clean m-HfO2(-111), C atom (bonded to 3 H and N; one of 5 alike) of intact adsorbed ZrCp(NMe2)3, at a coverage of 0.76/nm²
functional: r2SCAN+rVV10
shortest C–H bond length: 1.08 angstrom
length of the longest carbon–hydrogen bond: 1.10 angstrom
length of the C–N bond: 1.48 angstrom
height along the surface normal, measured from the adsorbate-free slab's topmost heavy atom: 2.0 angstrom

uncovered (110) face of tantalum, C atom (in C2H5Al; bonded to 2 H and Al, and to 2 Ta of the surface) of reacted AlMe2Cl (split into C2H5Al (on Ta), H (on Ta) and Cl (on Ta)), at a coverage of 0.81/nm²
functional: r2SCAN+rVV10
remark: other products may be lower
shortest C–H bond length: 1.09 angstrom
length of the longest carbon–hydrogen bond: 1.14 angstrom
length of the C–Al bond: 2.21 angstrom
smallest r(C–Ta) to a substrate atom: 2.12 angstrom
longest C–Ta(surf) bond length: 2.41 angstrom
height along the surface normal, measured from the adsorbate-free slab's topmost heavy atom: 1.8 angstrom

bare TiN(100), C atom (bonded to 2 H, N and C) of intact adsorbed HNEtMe, coverage 0.86 per nm²
functional: r2SCAN+rVV10
shortest C–H bond length: 1.09 angstrom
length of the longest carbon–hydrogen bond: 1.10 angstrom
length of the C–N bond: 1.48 angstrom
C-C bond distance: 1.52 angstrom
height along the surface normal, measured from the adsorbate-free slab's topmost heavy atom: 3.0 angstrom

dried amorphous SiO2, with strained, exposed Si and 1.4 free OH per nm², C atom (bonded to 2 H and 2 C; C-C 1.51 to 1.52 Å) of intact adsorbed (benzene)(1,3-cyclohexadiene)ruthenium, coverage 0.69 per nm²
functional: r2SCAN+rVV10
remark: one small patch, and a learned potential made the glass; the surface is metastable, as it has a lower form
shortest C–H bond length: 1.09 angstrom
length of the longest carbon–hydrogen bond: 1.10 angstrom
height along the surface normal, measured from the adsorbate-free slab's topmost heavy atom: 2.2 angstrom

monoclinic ZrO2(001) hydroxylated to 7.5 bridged OH groups/nm², C atom (in C8H24N4Ta; bonded to 3 H and N; one of 8 alike) of the adsorbed product of the step O-H* + Ta(NMe2)5 → O-Ta(NMe2)4* + HNMe2, at a coverage of 0.93/nm²
functional: r2SCAN+rVV10
remark: the product may have lower forms
shortest C–H bond length: 1.08 angstrom
length of the longest carbon–hydrogen bond: 1.10 angstrom
length of the C–N bond: 1.45 angstrom
height along the surface normal, measured from the adsorbate-free slab's topmost heavy atom: 2.4 angstrom

hydroxylated α-Al2O3(0001) surface with 15.3 bridging OH groups per nm², C atom (bonded to 2 H and 2 C; one of 2 alike) of intact adsorbed Mg(EtCp)2, at a coverage of 0.73/nm²
functional: r2SCAN+rVV10
remark: partly dissociated, with a bond stretched by over 18%
shortest C–H bond length: 1.09 angstrom
length of the longest carbon–hydrogen bond: 1.10 angstrom
shortest C–C bond length: 1.50 angstrom
upper end of the C–C bond-length range: 1.53 angstrom
height along the surface normal, measured from the adsorbate-free slab's topmost heavy atom: 3.8 angstrom

hydroxylated anatase TiO2(001), with 4.7 terminal OH per nm², C atom (in C12H30N3Ti; bonded to 2 H, N and C; one of 6 alike) of the adsorbed product of the step O-H* + Ti(NEt2)4 → O-Ti(NEt2)3* + HNEt2, coverage 0.78 per nm²
functional: r2SCAN+rVV10
remark: the real surface's full reconstruction is left out; the product may have lower forms
shortest C–H bond length: 1.09 angstrom
length of the longest carbon–hydrogen bond: 1.10 angstrom
length of the C–N bond: 1.45 angstrom
C-C bond distance: 1.53 angstrom
height along the surface normal, measured from the adsorbate-free slab's topmost heavy atom: 4.0 angstrom

Si(100)-(2×1), with one F on each dimer atom, C atom (bonded to 3 H and N; C-N 1.45 Å; one of 4 alike) of intact adsorbed ZrCp(NMe2)3, coverage 0.85 per nm²
functional: r2SCAN+rVV10
remark: at best metastable, as a reacted form is lower
shortest C–H bond length: 1.09 angstrom
length of the longest carbon–hydrogen bond: 1.10 angstrom
height along the surface normal, measured from the adsorbate-free slab's topmost heavy atom: 4.3 angstrom